Simulation summary

C$_{3}$H$_{5}$NS$_{2}$ (space group P$\bar{1}$); DFT-HSE06; calculated band gap 3.83 eV